- Cu5Zn4Ga (space group R-3m), pair: Ga Zn: a learned potential, in random cells that it relaxed and DFT didn't ordering energy from a machine-learning potential, with cells relaxed by the potential rather than by DFT 2 meV/atom
- NaPt2H6 (space group P4/mmm): r2SCAN theoretical density 8.17 g/cm^3, energy relative to competing phases 21 meV/atom, cohesive energy 3.14 eV per atom, Fermi-level density of states 0.12 per eV per atom
- PbBiAsTe (space group P4/mmm): r2SCAN+rVV10 theoretical density 8.54 g/cm^3, energy relative to competing phases 187 meV/atom, cohesive energy 2.88 eV per atom, Fermi-level density of states 0.12 per eV per atom
- ordered LiBeSb0.5As0.5 (space group P3m1): HSE06 calculated E_g^dir 1.80 eV, calculated fundamental gap including spin–orbit effects 1.28 eV
- P-copper tungsten sulfide: r2SCAN+D4 magnetic moment per atom 0.0 Bohr magnetons per atom
- Nb5Bi2 (space group I4/mmm): r2SCAN energy relative to competing phases 27 meV/atom, Fermi-level density of states 0.74 per eV per atom
- K3TlF4 (space group R3m): r2SCAN E_form -2.6 eV per atom
- ThNiSi (space group I41md): r2SCAN magnetic moment per atom 0.0 Bohr magnetons per atom